{"compound": "bixbyite indium sesquioxide", "space_group": "Ia-3", "system": "Zn_In-Al_In pair, charge 0, spin 1/2, on the In site with 6 O at a mean 2.18 Å and the In site with 6 O at a mean 2.19 Å, about C1 symmetry, nucleus: In with 6 O at 2.13 to 2.35 Å, 2.35 Å from the atom with the most spin", "method": "PBEsol on HSE06 geometries", "remark": "a lower, rearranged state exists; the isotropic part lacks core polarization", "¹¹⁵In isotropic hyperfine constant [MHz]": -45.6, "anisotropic ¹¹⁵In hyperfine interaction constant b (A∥ = a + 2b) [MHz]": -1.92}
{"compound": "InGaZnO4", "space_group": "P2/m", "system": "vacancy of O, Ga and Zn ordered in rows, charge +1, spin 1/2, on the O site with 3 In and 1 Zn at a mean 2.12 Å, about Cs symmetry, nucleus: In with 6 O at 2.15 to 2.21 Å, 5.81 Å from the atom with the most spin", "method": "PBEsol on HSE06 geometries", "remark": "this charge is never the stable one; the isotropic part lacks core polarization", "¹¹⁵In isotropic hyperfine constant [MHz]": 80.7, "anisotropic ¹¹⁵In hyperfine interaction constant b (A∥ = a + 2b) [MHz]": 0.40}
{"compound": "zinc blende indium(III) phosphide", "system": "P_In center, charge +1, spin 1/2, about C3v symmetry, nucleus: In with 4 P at 2.54 to 2.61 Å, 6.44 Å from the atom with the most spin, mean of 3 alike", "method": "DD-PBE0 on HSE06 geometries", "remark": "its structure isn't quite that of the measured centre; the isotropic part lacks core polarization", "¹¹⁵In isotropic hyperfine constant [MHz]": 99.2, "anisotropic ¹¹⁵In hyperfine interaction constant b (A∥ = a + 2b) [MHz]": 5.18}